According to LAK on r²SCAN geometries, a Zn atom (bonded to 4 O; to 3 O without the defect; 2.75 Å from the defect) at interstitial H (charge +1; as a hydroxyl; nearest metals Zn at 2.3 Å, Zn at 2.4 Å, Ga at 2.5 Å, Zn at 2.8 Å and Zn at 3.0 Å) in amorphous Ga-Zn oxide (Ga:Zn = 1:2) (remark: such values missed their lab check; a learned potential made the glass) has a ⁶⁷Zn NQCC (C_Q) of 40.8 MHz.
According to r²SCAN with semicore states, a Zn atom (bonded to 4 O at 1.89 to 2.12 Å) in amorphous indium zinc oxide with an atomic In:Zn ratio of 1:2 (sample 5, generated by quenching, no defect introduced) (remark: such values missed their lab check; a learned potential made the glass) has a ⁶⁷Zn NQCC (C_Q) of -15.3 MHz.
According to LAK on r²SCAN geometries, a Zn atom (bonded to 4 O; 3.16 Å from the defect) at interstitial H (charge +1; as a hydroxyl; nearest metals Zn at 2.2 Å, Zn at 2.4 Å, Zn at 2.4 Å, Zn at 2.7 Å and In at 2.7 Å) in amorphous indium zinc oxide with an atomic In:Zn ratio of 1:5 (remark: such values missed their lab check; a learned potential made the glass; includes a lasting rearrangement of the glass) has a ⁶⁷Zn NQCC (C_Q) of 35.1 MHz.
According to LAK on r²SCAN geometries, a Zn atom (bonded to 4 O; 2.45 Å from the defect) at an O vacancy with one H 3.9 Å away (charge -1; as H on metal; the missing O was bonded to 1 In and 3 Zn; the metals nearest to the vacant site are Zn at 1.5 Å, Zn at 1.7 Å, Zn at 1.8 Å, Zn at 2.6 Å and Zn at 2.9 Å) in amorphous indium zinc oxide with an atomic In:Zn ratio of 1:3 (remark: such values missed their lab check; a learned potential made the glass; metals trap two of the electrons, and in HSE06 such forms are almost never as stable as charge +1) has a ⁶⁷Zn NQCC (C_Q) of 10.6 MHz.
At the LAK on r²SCAN geometries level, a Zn atom (neighbours O at 1.90, 1.97 and 2.06 Å; H at 1.63 Å; nearest metal Zn at 2.83 Å; 1.63 Å from the defect) at an O vacancy holding one H (charge +1; as H on metal; the missing O was bonded to 1 Ga and 2 Zn; nearest metals Zn at 1.7 Å, Zn at 1.9 Å, Ga at 2.4 Å, Zn at 2.8 Å and Zn at 2.8 Å) in amorphous Ga-Zn oxide (Ga:Zn = 1:5) (remark: such values missed their lab check; a learned potential made the glass) shows a ⁶⁷Zn NQCC (C_Q) of 24.1 MHz and a η_Q of 0.16.